Simulation summary

Calculations on ordered MgSe$_{0.2}$Te$_{0.8}$ in No. 82 with HSE06@PBE yield a calculated E$_g$ of 3.18 eV. Calculations on Ag$_2$AlInS$_2$Te$_2$ in No. 5 with PET-MAD-S 1.6 (machine-learned potential) (remark: without LO-TO splitting) yield a maximum zone-center phonon frequency (no LO-TO splitting) of 409 cm^-1. Calculations on AlSc$_5$Zn$_4$ in No. 123 with PBEsol yield a formation energy from the elements of -0.41 eV per atom. Calculations on sodium oxide (Na$_2$O) in No. 136 with MACE-MPA-0 (machine-learned potential) yield an elastic stiffness c44 of 22.35 GPa and a ν$_{VRH}$ of 0.298. Calculations on MnS$_6$Y$_2$Zr in No. 146 (biaxially strained by +0.8% in the (10-10) plane) with HSE06 yield a maximum local spin moment of 4.515 Bohr magnetons, a ΔE vs. the undeformed cell of 0.832 meV per atom and an average in-plane stress (tensile positive) of 0.787 GPa. With HSE06, we obtain for MnFe4Pt3Pd4 in Pmmm (remark: not the ground state) a mean atomic volume of 14.6 Å³ per atom. Calculations on CoGaO$_3$ in No. 194 with PBEsol yield a mean atomic volume of 9.6 Å³ per atom. Calculations on Nb5AlC2 in P-6m2 (on the lattice of Zr5AlC2) with HSE06 yield a calculated E$_g$ of 0.00 eV. With optB88-vdW, we obtain for InSSc$_2$ in No. 160 a N(E) within ~0.2 eV of E$_F$ of 0.599 states/eV per atom and a mean Fermi speed of 3.389 10⁵ m/s. With r2SCAN, we obtain for tellurium disulfide (TeS$_2$) in No. 164 (remark: doubtful: it includes the strain energy of another functional's geometry) an energy relative to the P212121 phase of -40.76 meV per atom. With PBEsol, we obtain for Li$_3$NaO$_{12}$Ta$_4$ in No. 204 a bulk modulus of 144 GPa. With LDA, we obtain for C$_2$Ni$_3$ in No. 127 (under an applied pressure of 6 GPa) a N(E) within ~0.2 eV of E$_F$ of 0.713 states/eV per atom. With PBEsol, we obtain for BaZnPb6 in P4/mmm (remark: without LO-TO splitting) a maximum zone-center phonon frequency (no LO-TO splitting) of 110 cm^-1. With HSE06+D3, we obtain for carbon dioxide (CO$_2$) in No. 60 (under an applied pressure of 4 GPa) a calculated E$_g$ of 8.58 eV. Calculations on ludlockite As$_{10}$Fe$_4$O$_{22}$Pb (biaxially strained by -0.5% in the (001) plane) with rVV10 (remark: not the ground state) yield a lowest Γ-point phonon frequency excluding acoustic modes (imaginary reported as negative) of 36.24 cm^-1. Calculations on GaSiTa$_2$ in No. 194 with PET-OMat-S (machine-learned potential) yield a G$_{VRH}$ of 89.80 GPa, a modulus of elasticity (Hill average) of 224.7 GPa, an elastic stiffness c11 of 223.8 GPa, an elastic stiffness c12 of 87.07 GPa, an elastic stiffness c13 of 117.3 GPa and an elastic stiffness c33 of 279.9 GPa. Calculations on Br$_6$CsI in No. 2 (initialized in the P-1 phase) with HSE06 (remark: doubtful: it relaxed to a cell whose proportions differ from the given one's by over 8%) yield a mean atomic volume of 44.4 Å³ per atom. With OFR2, we obtain for Cr$_5$W$_4$ in No. 164 (using the V$_5$W$_4$ cell parameters) a N(E) within ~0.2 eV of E$_F$ of 0.661 states/eV per atom. Calculations on AgCrLiO$_4$ in No. 82 with RS-DDH yield a calculated E$_g$ of 4.00 eV. Calculations on BaGe2 in P-3m1 with WC yield a formation energy from the elements of -0.66 eV per atom. With HSE06, we obtain for Hf3Zr3PtCu in R3 (remark: without LO-TO splitting) a maximum zone-center phonon frequency (no LO-TO splitting) of 228 cm^-1. Calculations on InS$_3$Si in No. 162 (uniaxial [1-100] strain of +3%) with HSE06+D3 yield an average strain perpendicular to the loading direction of -0.697 %. Calculations on Al$_5$CoNiTi$_4$ in No. 6 (-3% biaxial strain in (010), no Poisson relaxation) with HSE06 yield a calculated E$_g$ of 0.00 eV. Calculations on NO$_2$TiY in No. 24 with r2SCAN yield a formation energy from the elements of -3.02 eV per atom.